When La migration by the vacancy mechanism in Ta2AlC (space group P63/mmc) (on Al's site, paired with a vacancy of Al) is calculated with RPBE on r2SCAN geometries (remark: not checked against measurements; an upper bound; activation energies built on it missed their lab check), the migration barrier within the (001) plane is 1.11 eV and the peak energy of the highest impurity–vacancy exchange step, measured from the most strongly bound impurity–vacancy pair is 0.27 eV. When antisite Ga on the Zn sublattice complexed with an O interstitial in ZnGaInO₄ (space group #10) (no cation disorder, net spin moment per supercell 1 μB in charge state 0 and 0 μB in charge state -1) is calculated with DD-r2SCAN (remark: one charge is never the lowest (negative U); such barriers missed their lab check, and real ones can be far lower), the classical electron trapping barrier from configuration-coordinate potential energy curves, defect charge 0 before capture is 0.00 eV, the Eb (Marcus), electron capture, q = 0 is 0.00 eV, the height of the crossing point above the initial-state minimum in the configuration coordinate diagram, hole capture at q = -1 is 0.38 eV and the Marcus barrier for valence-band hole capture by the -1 charge state is 0.07 eV. We ran LC-ωPBE-D3(BJ)/SMD//B3LYP-D4 with no outer waters on the formation of [Ge(H₃SiO₄)₂(OH)₄]²⁻ from [Ge(H₂SiO₄)(OH)₄]²⁻ and H₄SiO₄ in aqueous solution (ligand, in any protonation state: silicate) (remark: not checked against measurements, and ωB97M-V/SMD's mean absolute error on binding constants is 9.3 log units) and found that its log_10 K (25 °C) is 4.0. We ran HISS on C on Si's site with added H near the interface of nitrided SiO2 on the polar faces of 4H-SiC (Si-face 4H-SiC(0001)/nitrided SiO₂ interface 1, 5.8 Å on the 4H-SiC side) (remark: one site in one model; not checked against measurements) and found that its reaction energy of defect passivation against molecular H₂, with the Fermi level half the band gap above the 4H-SiC valence band edge (positive if endothermic, negative if exothermic) is 0.05 eV. We ran BEEF-vdW on rev-vdW-DF2 geometries on an ordered monolayer of the phosphonic acid C11H23O3P (R-PO(OH)2 → RPO3H* + ½ H2, R = undec-10-enyl) on bare Ag(111) (remark: this kind of calculation missed its lab check) and found that its energetically most favorable coverage on a per-molecule basis (out of 3.47, 3.97 and 4.63) is 3.97 molecules/nm². When Ta on Hf's site next to Y on Hf's site in monoclinic HfO2 (space group P21/c) (in its lowest form at each charge) is calculated with HSE06 (remark: the supercell may bias an open shell's anisotropy; not checked against measurements), the lowest principal value of the force dipole tensor at defect charge q = -1, Fermi level at the top of the valence band (positive when it dilates the crystal) is 4.0 eV, the second-largest principal value of the elastic dipole tensor Pij at q = -1 with the Fermi level at the valence band edge (positive sign for expansion) is 5.7 eV and the P1 in the -1 charge state for EF = Ev (elastic dipole principal values ordered P1 ≥ P2 ≥ P3, positive for dilatation of the crystal) is 9.8 eV. We ran r2SCAN+rVV10 on the band of the O-C stretch of CH3 bonded to O (2 modes per cell) at the reacting site after the step O-H* + SiPh(OMe)3 → O-SiPh(OMe)2* + MeOH on α-cristobalite SiO₂(101) slab bearing 4.9 single silanols (≡Si-OH) per square nanometer of surface (cell area 1.6 nm²) (remark: such values missed their lab check in r2SCAN+rVV10; the product may have lower forms) and found that its intensity-weighted ⟨ν̃_harm⟩ is 1090 cm⁻¹ and its harmonic frequency ω of the deuterated analog (D for H) is 1104 cm⁻¹. We ran r2SCAN+rVV10 on zb-Zn₀.₆₇Mg₀.₃₃O with 2.08% Se on the anion sublattice (σ = 0, single SQS configuration, Zn₃₂Mg₁₆O₄₇Se) (remark: not checked against measurements) and found that its energy relative to the wurtzite phase is 26.4 meV per formula unit. When a single Pt adatom on one layer of pseudomorphic Ru on Pt(111) is calculated with PBEsol (remark: not checked against measurements; the added element's arrangement is assumed), the surface migration energy by the hopping mechanism, easiest direction is 0.520 eV. We ran r2SCAN+rVV10 on Li-Ti codoped zincblende GaN with 12.5% and 25% of the cations replaced, respectively (σ = 0, single SQS configuration, Ga₃₀Ti₁₂Li₆N₄₈) and found that its Q_Bader(Ga), mean is 1.63 e, its Q_Bader(Li), mean is 0.87 e, its Q_Bader(Ti), mean is 2.02 e and its Q_Bader(N), mean is -1.64 e. We ran r2SCAN on an O atom (bonded to 1 In and 3 Zn; 3.51 Å from the defect) at interstitial H (charge +1; as a hydroxyl; nearest metals Zn at 2.4 Å, Zn at 2.4 Å, Zn at 2.6 Å, Zn at 2.6 Å and In at 2.6 Å) in amorphous In-Zn oxide (In:Zn = 1:3) (remark: not checked against measurements; a learned potential made the glass; without the cell's charged background, about 0.2 eV higher per unit of positive charge; with the core hole its sign may differ) and found that its O 1s binding energy shift without final-state effects, relative to the O average in the defect-free film is 0.65 eV and its initial-state O 1s core-level shift (CLS) from the same atom's binding energy in the pristine structure is 0.32 eV. When the reaction 1/2 F2(g) → F(surface) on F adsorbed on clean Au(111), coverage 10.3 nm⁻² (0.87 nm² surface cell) is calculated with rev-vdW-DF2//r2SCAN+rVV10 (remark: r2SCAN+rVV10 missed its lab check; a rebuilt layer, which a real surface needn't reach), the average reaction energy from zero to this coverage is -1.60 eV and the average ΔE of reaction over the coverage range from 6.9 per nm² to the present coverage is -1.50 eV.